DFT results

Within HISS, a H interstitial (H$_{i}$) in sphalerite (zinc(II) sulfide) (net spin 0 μB at charge +1 and 1 μB at charge 0) (remark: a lower electronic state was found; one charge is never the lowest (negative U); one vibration describes it poorly; from an extrapolated curve; such barriers missed their lab check, and real ones can be far lower) is found to have a classical barrier for electron capture at charge state +1 (configuration-coordinate diagram) of 0.15 eV.